{"compound": "K2FeP2O7", "space_group": "P-421m", "method": "r2SCAN+U and HSE06", "highest polar longitudinal frequency [cm-1]": 1236}
{"compound": "K5Pr4Si4O16F", "space_group": "I-4", "method": "r2SCAN meta-GGA", "highest polar longitudinal frequency [cm-1]": 988}
{"compound": "ZnAs2", "space_group": "I4122", "method": "r2SCAN meta-GGA", "highest polar longitudinal frequency [cm-1]": 250}
{"compound": "pyrite-type CdSe2", "space_group": "Pa-3", "method": "r2SCAN and r2SCAN+rVV10", "highest polar longitudinal frequency [cm-1]": 169}
{"compound": "ramsdellite MnO2", "space_group": "Pnma", "method": "r2SCAN+U and HSE06", "highest polar longitudinal frequency [cm-1]": 823}
{"compound": "GeS2 (germanium disulfide)", "space_group": "P4_2/nmc", "method": "r2SCAN and r2SCAN+rVV10", "highest polar longitudinal frequency [cm-1]": 464}
{"compound": "BaCa(CO3)2 (barium calcium carbonate)", "space_group": "P2_1/m", "method": "r2SCAN meta-GGA", "highest polar longitudinal frequency [cm-1]": 1593}
{"compound": "Ca7CuPt2O12", "space_group": "C2", "method": "r2SCAN and HSE06", "highest polar longitudinal frequency [cm-1]": 672}
{"compound": "MgO (magnesium oxide)", "measured": "zone-centre LO phonon = 718 cm⁻¹ (NaCl type)", "method": "r2SCAN meta-GGA", "highest polar longitudinal frequency [cm-1]": 719}
{"compound": "BaVF7", "space_group": "P2_1/m", "method": "r2SCAN meta-GGA", "highest polar longitudinal frequency [cm-1]": 716}
{"compound": "Sr2Hf3O8", "space_group": "C2/m", "method": "r2SCAN meta-GGA", "highest polar longitudinal frequency [cm-1]": 659}
{"compound": "CaPdF4", "space_group": "I4/mcm", "method": "r2SCAN meta-GGA", "highest polar longitudinal frequency [cm-1]": 567}